DFT results

We ran HSE06 ΔSCF on r²SCAN geometries on a Ga atom (neighbours O at 1.80, 1.82 and 1.86 Å; H at 1.69 Å; nearest metal Ga at 3.15 Å; 1.69 Å from the defect) at an O vacancy holding one H (charge -1; as H on metal; the missing O was bonded to 3 In and 1 Ga; nearest metals Zn at 1.4 Å, In at 1.8 Å, In at 2.3 Å, Ga at 3.0 Å and Ga at 3.5 Å) in low-density non-crystalline InGaZnO₄ (mass density 5.53 g/cm³) (remark: not checked against measurements; a learned potential made the glass; metals trap two of the electrons, and in HSE06 such forms are almost never as stable as charge +1; includes a lasting rearrangement of the glass; without the cell's charged background, about 0.2 eV higher per unit of positive charge) and found that its core-level Ga 2p binding-energy shift (relative to its element's mean in the defect-free film) is 0.07 eV.